Computed values

When Al2C2MnMo3 [P3m1] is calculated with DFT-r2SCAN, the volume is 13 Å3/atom.
When NbPd9Zn2 [P4/mmm] is calculated with DFT-r2SCAN, the volume is 15 Å3/atom.
When Ge2LiPdTh [I-4m2] is calculated with DFT-r2SCAN, the volume is 19 Å3/atom.
We ran DFT-r2SCAN on C2CeO6 [I-42d] and found that its volume is 12 Å3/atom.
We ran r²SCAN+rVV10 on LiRbTe3U [Cmcm] and found that its volume is 34 Å3/atom.
We ran DFT-r2SCAN on Au3Pt [P-6m2] and found that its volume is 17 Å3/atom.
When FIrSe2 [P3m1] is calculated with r²SCAN+rVV10, the volume is 20 Å3/atom.
We ran r²SCAN+rVV10 on AgCl6KPu [P-31c] and found that its volume is 30 Å3/atom.